DFT results

NbPBr (P-6m2); vdW-DF-cx (remark: doubtful); DOS near E_F (about ±0.2 eV) 0.426 states/eV per atom
ordered Ta0.25Nb0.75N (P-6m2), ε_biax = +1.5% in the (10-10) plane; DFT (PBEsol); DOS near E_F (about ±0.2 eV) 0.194 states/eV per atom; E_strained − E_unstrained 9.724 meV per atom; direction-averaged in-plane stress σ_ip (positive for tension) 9.943 GPa
MoN (molybdenum mononitride) (P6_3/mmc); DFT (r2SCAN); DOS near E_F (about ±0.2 eV) 0.368 states/eV per atom
potassium nickel selenide KNi2Se2 (I4/mmm); DFT (PBEsol); DOS near E_F (about ±0.2 eV) 1.070 states/eV per atom; direction-averaged ω_p 3.327 eV; intraband plasma energy for polarisation parallel to the basal plane 3.708 eV; c-axis Drude plasma frequency 2.390 eV; ρ_0λ averaged over transport directions 13.07 10⁻¹⁶ Ω m²; ρ_0λ within the basal plane 10.22 10⁻¹⁶ Ω m²
Sr2In2AlPb intermetallic (P3m1), uniaxial [1-100] strain of +2.4%; DFT (LDA); DOS near E_F (about ±0.2 eV) 0.458 states/eV per atom; E_strained − E_unstrained 2.389 meV per atom; stress along the uniaxial loading direction (positive for tension) 0.846 GPa
FeNiB (Fmmm), -1.5% biaxial strain in the (100) plane; DFT (PBEsol); DOS near E_F (about ±0.2 eV) 0.808 states/eV per atom; spin polarization near the Fermi level -14.41 %; maximum spin magnetic moment on a single atom 1.605 Bohr magnetons; E_strained − E_unstrained 6.064 meV per atom; direction-averaged in-plane stress σ_ip (positive for tension) -7.161 GPa
ordered W0.4Mo0.6 (C2/m), +1.5% [100] uniaxial strain, lateral dimensions fixed; DFT (r2SCAN); DOS near E_F (about ±0.2 eV) 0.508 states/eV per atom; E_strained − E_unstrained 5.101 meV per atom; stress along the uniaxial loading direction (positive for tension) 7.162 GPa
CoNiCu2 intermetallic (Imm2), uniaxial [001] strain of -1.5%; DFT (PBEsol); DOS near E_F (about ±0.2 eV) 1.054 states/eV per atom; average band velocity magnitude at E_F 2.491 10⁵ m/s; spin polarization near the Fermi level -66.67 %; maximum spin magnetic moment on a single atom 1.580 Bohr magnetons; E_strained − E_unstrained 1.973 meV per atom; stress along the uniaxial loading direction (positive for tension) -3.705 GPa
vanadium iron nitride VFe3N (P4/mmm), (110) biaxial strain, ε_∥ = -1.5%, ε_⊥ = 0; DFT (r2SCAN) (remark: doubtful); DOS near E_F (about ±0.2 eV) 0.912 states/eV per atom; spin polarization near the Fermi level -51.83 %; maximum spin magnetic moment on a single atom 2.719 Bohr magnetons
Cd2AsI (P3m1); DFT (PBEsol); DOS near E_F (about ±0.2 eV) 0.152 states/eV per atom; average band velocity magnitude at E_F 4.351 10⁵ m/s
ordered TiSi0.5Ge0.5 (Pmmm); DFT (r2SCAN); DOS near E_F (about ±0.2 eV) 0.538 states/eV per atom
tin niobium sulfide SnNb2S6, 2D sheet; DFT (PBEsol); DOS near E_F (about ±0.2 eV) 0.220 states/eV per atom
iron cobalt boride FeCoB (Fmmm), [010], [100] shear strain component = +4.5%; DFT (PBEsol); DOS near E_F (about ±0.2 eV) 0.840 states/eV per atom; spin polarization near the Fermi level -20.79 %; maximum spin magnetic moment on a single atom 1.760 Bohr magnetons; E_strained − E_unstrained 8.212 meV per atom; τ_shear 6.794 GPa
lead niobium tin oxide Pb2NbSnO6 (P4mm); LDA (VWN); DOS near E_F (about ±0.2 eV) 0.136 states/eV per atom
ordered Si2.5Ge0.5C2 (P3m1); DFT (PBEsol); DOS near E_F (about ±0.2 eV) 0.186 states/eV per atom
TaGe (P63/mmc); DFT (PBE); DOS near E_F (about ±0.2 eV) 0.841 states/eV per atom; average band velocity magnitude at E_F 4.084 10⁵ m/s